DFT results

grain-boundary Cu in fcc Ir, S11 (113)[1-10] symmetric tilt boundary, solute concentration at the boundary of 1 atom/0.86 nm² by DFT (PBEsol) (remark: the same calculation in r2SCAN missed its lab check) => minimum segregation energy over all sites, relative to a substitutional site in bulk Ir (negative if bound) -0.23 eV
Ni at the coincidence interface of Ir(111) with Ti-terminated TiN(111), substituting on the most compressed Ir site, one solute atom per 1.02 nm², matched at 16:13 surface cells, rotated by 13.9°, TiN strained by 0.8% and 0.8% by DFT (r2SCAN) (remark: not checked against measurements; an idealized interface, with no sites tried inside the TiN) => segregation energy from substitutional solution in bulk iridium (negative when the solute is bound) -0.25 eV
Mn at the coincidence interface of Ir(111) with O-terminated α-quartz SiO2(0001), substituting for Ir 0.7 Å from the interface plane, one solute atom per 0.83 nm², matched at 13:4 surface cells, rotated by 13.9°, SiO2 strained by -0.4% and -0.4% by DFT (r2SCAN) (remark: not checked against measurements; an idealized interface, with no sites tried inside the SiO2; the partner has distorted; a lower, rearranged form isn't counted) => segregation energy from substitutional solution in bulk iridium (negative when the solute is bound) -1.36 eV